According to PET-OMat-S (machine-learned potential), hexagonal In7Ag in P-6m2, hexagonal (remark: doubtful: the cell and its end members may not have kept one structure) has a mixing energy relative to Ag and In in the P63/mmc structure of 23.38 meV/atom. At the vdW-DF-cx level, InAg in Pmma (remark: doubtful: it includes the strain energy of another functional's geometry) shows a mixing energy relative to Ag and In in the P63/mmc structure of 0.165 meV/atom.